Calculated properties

Nb3O24P6W (R3, no. 146); HSE06; size of the largest magnetic moment inside any tungsten atomic sphere: 1.43 μB
Br4FeNa (P-42c, no. 112); HSE06; size of the largest magnetic moment inside any iron atomic sphere: 3.94 μB; size of the largest magnetic moment inside any bromine atomic sphere: 0.13 μB